First-principles data

When a Mg4IrPtAl2(11-20) slab [P-6m2] (4.3 Å film) is calculated with hybrid DFT (HSE06), the WF is 3.7 eV.
We ran r²SCAN+SOC on ErMn2Si2 [I4/mmm] and found that its net magnetization is 1.4 μB per atom.
When CaTiSeO6 [P312] is calculated with hybrid DFT (HSE06), the computed energy band gap is 3.8 eV.
When the neutral gold vacancy (VAu) in Mg3La3PdAu2 [P31m] (54-atom cell, from the pure elements) is calculated with DFT (r2SCAN), the E_form is 2.3 eV.
We ran MEAM (force field) on Mn3FeCo4 [Pmm2] and found that its polycrystalline transverse sound velocity is 2.616 km/s and its Debye characteristic temperature from elastic data is 387.7 K.
We ran hybrid DFT (HSE06) on the neutral indium vacancy (VIn) in Sc6ZnIn [P4/mmm] (32-atom cell, from the pure elements) (remark: doubtful: it includes the strain energy of another functional's geometry) and found that its E_form is 4.1 eV.
We ran hybrid DFT (HSE06) on the (100) surface of TiV2WN2 [Imm2] (7.9 Å film) (remark: doubtful: it includes the strain energy of another functional's geometry) and found that its surface energy is 2.0 J m⁻².
We ran rMS-RPBEl on a SrMg2P2O8(10-11) slab [P-3] (7.8 Å film) and found that its conduction band minimum below the vacuum level is 1.3 eV.
When alpha-Ti [P63/mmc] is calculated with DFT (LDA) (remark: doubtful: the average over energy may be far from the value at the Fermi level itself, and can even change the other way), the electronic DOS in a window of about ±0.4 eV centered on the Fermi energy is 1.304 states/eV per atom.
When SrMg5Te6 [C2/m] is calculated with M11, the computed energy band gap is 6.3 eV.
When the (100) surface of CaCu2As2 [P4/nmm] (6.2 Å film) is calculated with DFT-PBEsol, the surface energy is 0.9 J m⁻².
We ran DFT (r2SCAN) on the (001) surface of Pt2AuAg8 [C2/m] (12.2 Å film) and found that its mean NN distance is 2.782 Å, its film thickness t from the outermost nuclear positions is 11.70 Å and its minimum nearest-neighbour distance is 2.720 Å.
When a MgSc6Ir5(001) slab [Immm] (6.9 Å film) is calculated with SevenNet-0 (machine-learned potential), the surface energy is 1.4 J m⁻².
We ran optPBE-vdW on TiVN2 [P4/mmm] and found that its volume is 9 Å³ per atom.
We ran hybrid DFT (HSE06) on a nickel-on-ruthenium substitution (NiRu) in La5Ru2Au [Fmmm] (1 in 8) and found that its substitutional energy is 0.4 eV.
We ran r²SCAN+SOC on Mg2RhAl3 [P63/mmc] and found that its electronic DOS in a window of about ±0.4 eV centered on the Fermi energy is 0.361 states/eV per atom.
When an ultrathin sheet of Hf2Ti2VSe10 is calculated with hybrid DFT (HSE06) (remark: doubtful: the cell isn't fully relaxed), the WF is 6.1 eV.
When the (100) surface of ZrAu2Al2 [P4/nmm] (4.1 Å film) is calculated with HISS, the WF is 4.2 eV.
We ran DFT-PBEsol on Mn2ZnGa9 [Cm] (close pair) and found that its unit-cell edge length a is 8.846 Å, its cell length b is 8.899 Å, its lattice constant c is 9.621 Å and its minimum Zn–Zn separation is 2.607 Å.
When La2FeAlO6 [I4/m] is calculated with r²SCAN+rVV10 (remark: not the ground state; doubtful: it includes the strain energy of another functional's geometry), the formation enthalpy is -3.2 eV per atom.
When CuInSnSe4 [Imma] is calculated with hybrid DFT (HSE06), the formation enthalpy is -0.5 eV per atom.
When BaSr4Ca [P4/mmm] is calculated with DFT-PBEsol, the formation enthalpy is 0.0 eV per atom.
We ran DFT (LDA) on an ordered PbSnS1.5Se0.5(110) slab [P4mm] (5.9 Å film) (remark: doubtful: it includes the strain energy of another functional's geometry) and found that its surface energy is 0.2 J m⁻².
When a KIrF6(11-20) slab [R-3m] (3.8 Å film) is calculated with HISS, the ionization potential (IP) is 9.3 eV.
When InSbTe2 [R-3m] is calculated with DFT (LDA), the K_0 is 43 GPa.
When hexagonal ZrO is calculated with r²SCAN+rVV10 (remark: doubtful: the average over energy may be far from the value at the Fermi level itself, and can even change the other way), the electronic DOS in a window of about ±0.4 eV centered on the Fermi energy is 0.052 states/eV per atom.
When Ga2Al5GeSb8 [P1] (close pair) is calculated with DFT (LDA) (remark: doubtful: it includes the strain energy of another functional's geometry), the pair association energy (negative favors association) is -0.028 eV.
We ran hybrid DFT (HSE06) on a boron-on-nitrogen substitution (BN) (site 3 of 5) in Ti4Mo4C3N5 [P3m1] (6.67% B) and found that its electronic DOS in a window of about ±0.4 eV centered on the Fermi energy is 0.395 states/eV per atom.
We ran HISS on the (100) surface of RbKSb2S4 [C2] (7.6 Å film) and found that its computed smallest direct gap is 2.928 eV.
We ran hybrid DFT (HSE06) on a neutral Pr vacancy in Ba2PrSbO6 [R-3] (40-atom cell) (remark: doubtful) and found that its computed widest band gap in the vicinity of the Fermi level is 2.728 eV.
When Li2Ba2SbBi [P-6m2] is calculated with PET-OMat-S (machine-learned potential), the lowest zone-center optical phonon frequency (negative if imaginary) is 55.65 cm⁻¹.
When a neutral Pt interstitial in La2Ir3PtSn4 [P-4m2] (30-atom cell) is calculated with DFT (r2SCAN), the electronic DOS in a window of about ±0.4 eV centered on the Fermi energy is 0.579 states/eV per atom.